* β-Ga2O3(010) slab in vacuum (10 cation layers, bulk space group C2/m), Miller indices referred to a 12.2 × 3.0 × 5.8 Å cell, 7 H2O adsorbed per 69 Å² surface cell on each side: r²SCAN on r²SCAN+rVV10 geometries (remark: the same calculation in r2SCAN+rVV10 missed its lab check) surface energy per unit area (mean of both faces, relative to the crystal and free H2O at 0 K) -0.50 J/m2, reaction energy per H2O taken up by the bare film (negative if exothermic) -1.247 eV